DFT results

Compound, Case, Method, Remark, Result
amorphous HfO2 with 6.7 OH per nm², "reaction [C2H5S]* + HfCp(NMe2)3 → NMe2* + [C2H5S]Hf(C5H5)(NMe2)2 (HfCp(NMe2)3 = (cyclopentadienyl)tris(dimethylamido)hafnium) at a full inhibitor layer of ethanethiol (bound by EtSH + OH* → C2H5S* + H2O; 3.3 per nm²), 1.19 nm² cell", optB88-vdW//r²SCAN+rVV10, not checked against measurements; one patch of a glass that a learned potential made, adsorbed-product state energy with respect to the isolated reactants -0.74 eV
amorphous Si3N4 with 4.3 NH2 and 4.3 NH per nm², "reaction [C5HF6O2]* + RuO4 → [C5HF6O2]O2RuO2* at a full inhibitor layer of hexafluoroacetylacetone (enol) (bound by Hhfac + NH2* → C5HO2F6* + NH3; 1.7 per nm²), 1.16 nm² cell", optB88-vdW//r²SCAN+rVV10, not checked against measurements; its edge-sharing tetrahedra may be unusually reactive; its electronic state is in doubt; one patch of a glass that a learned potential made; the slab has a lower form, adsorbed-product state energy with respect to the isolated reactants -0.91 eV
"H-capped silicon (100)-(2×1) surface, one H on each atom of the dimers", "reaction SiH3(NSi2H6) → SiH3* + NSi2H6* (opening one of the surface's Si-Si bonds), 1.18 nm² supercell", rev-vdW-DF2//r²SCAN+rVV10, not checked against measurements, adsorbed-product state energy with respect to the isolated reactants -0.09 eV
SiI2CH2CHCH2* → CH2CHCH2* + SiI2* reaction on silicon-terminated PtSi(011) (axes b < a < c), -, RPBE//rev-vdW-DF2, not checked against measurements, "reaction energy relative to isolated adsorbed species, without coadsorbate interactions 0.33 eV"
reaction RhCl(CO)2* + O* → RhCl(CO)* + CO2* on the Rh(111) surface, -, optB88-vdW//rev-vdW-DF2, this method puts whole depositions too far uphill, "reaction energy relative to isolated adsorbed species, without coadsorbate interactions 0.48 eV"
a-SiO2 with 4.1 Si-CH3 groups/nm², "etch step (*O)2Si(CH3)2 + H2O(g) → (*O)2Si(CH3)(OH) + CH4(g) (H2O replacing CH3), reacting Si: initial d(Si-O) = 1.64, 1.65 Å, d(Si-C) = 1.84, 1.85 Å, 1.85 Å bond broken, 1.45 nm² supercell", HSE06-D3(BJ)//r²SCAN+rVV10, not checked against measurements; may include the release of crowding strain; one patch of a glass that a learned potential made; one site of one small amorphous model, energy of the separated products relative to the separated reactants -1.11 eV; ΔE_rxn from isolated reactants to adsorbed products (before desorption) -1.40 eV
the reaction Si3H8* → SiH3SiH2SiH2* + H* on Si-terminated ZrSi2(021) (axes c < a < b), -, RPBE//rev-vdW-DF2, not checked against measurements; a pose with a barely broken bond is lower, "reaction energy relative to isolated adsorbed species, without coadsorbate interactions -1.33 eV"
dissociation step *CHCCC → *CHC + *C2 on the (110) facet of Mo, -, optB88-vdW//rev-vdW-DF2, not checked against measurements, "reaction energy relative to isolated adsorbed species, without coadsorbate interactions -0.99 eV"
"RhCl(CO)2* + H* → Rh(CO)2* + HCl* on Si-terminated RhSi(011) (MnP-type, b < a < c)", -, optB88-vdW//rev-vdW-DF2, this method puts whole depositions too far uphill, "reaction energy relative to isolated adsorbed species, without coadsorbate interactions 0.67 eV"
surface reaction CHNHCHC_ads → CCHNHC_ads + H_ads on single-crystal Ni(111), -, rev-vdW-DF2, not checked against measurements, "reaction energy relative to isolated adsorbed species, without coadsorbate interactions -0.32 eV"
"monolayer MoS2, with one top S in 16 missing", "etch step SOCl2(g) → Cl (on 3 Mo) + SOCl (near the surface, with no covalent bond to it) (SOCl2 breaking its S-Cl bond), 1.40 nm² cell", HSE06-D3(BJ)//r²SCAN+rVV10, not checked against measurements; the path was followed in a higher electronic state, reaction energy from separated reactants to product -1.65 eV
Br-covered Ag(111) (3.5 Br atoms per nm² on the terrace), "etch step *AgBr + *Br → AgBr2(g) (the Ag is an adatom, and takes Br from the terrace), 1.15 nm² surface cell", RPBE//r²SCAN+rVV10, not checked against measurements; another form of the site takes a further ligand with no barrier, "surface reaction energy before product desorption -0.03 eV; E(adsorbed product, lowest form found) − E(reactant state) -0.42 eV"
dissociation step *CH3C(O)NC → *CH3CO + *CN on the (0001) facet of Ru, -, optB88-vdW//rev-vdW-DF2, not checked against measurements, "reaction energy relative to isolated adsorbed species, without coadsorbate interactions 0.11 eV"
AlH3Br* + TaBr4* -> TaHBr4* + AlH2Br* on Al-terminated Al3Ta (110), -, optB88-vdW//rev-vdW-DF2, this method puts whole depositions too far uphill, "reaction energy relative to isolated adsorbed species, without coadsorbate interactions 0.09 eV"
"CoSi2(111) (Si/Co/Si top trilayer, no adsorbates)", "etch step ClF3(g) → Cl (on 1 Co and 1 Si) + 3 F (each on 1 Si) (ClF3 breaking its Cl-F bond), 1.10 nm² surface cell", RPBE//r²SCAN+rVV10, not checked against measurements; other bonds change too, reaction energy from the separated reactants to the product -9.97 eV
"clean Si(001)-2×1, strained by +1.5% in its plane", "reaction Al (second layer) + Si (top layer) → Al (top layer) + Si (second layer) (direct exchange between the top two layers; the two bonded atoms swap places directly, with no adatom or vacancy to help), 2.44 nm² cell", RPBE//r²SCAN+rVV10, not checked against measurements; a bare dimer is flat rather than buckled in some state; on this stretched face a flat dimer may be lower, energy of reaction -0.36 eV; ΔE_r (product at best site found) -0.51 eV